Calculated properties

1. Si(100)-(2×1) surface with every surface dimer terminated by one H per atom, etch step (*Si)2(*SiH)SiH + Br2(g) → (*Si)2SiHBr + *SiHBr (Br2 breaking the Si-Si dimer bond), 1.18 nm² cell: r2SCAN+rVV10 (remark: this method missed its lab check on barriers; a lower path may exist) activation barrier (from the adsorbed state) 0.41 eV, transition-state energy (relative to the separated reactants) 0.04 eV, reverse barrier 2.70 eV, overall barrier (largest rise from any state to a later one) 0.41 eV
2. (101) surface of α-cristobalite SiO$_{2}$ with a single-silanol density of 4.9 nm⁻², etch step (*O)3HfF + HF(g) → (*O)2HfF2···*OH (HF adding across the Hf-O back bond; Hf in place of the reacting Si atom), 1.63 nm² cell: HSE06-D3(BJ)//r2SCAN+rVV10 with a ωB97M-V cluster correction (remark: r2SCAN+rVV10 missed its lab check on barriers; a lower path may exist) activation barrier (from the adsorbed state) 0.46 eV, transition-state energy (relative to the separated reactants) -0.40 eV, reverse barrier 0.47 eV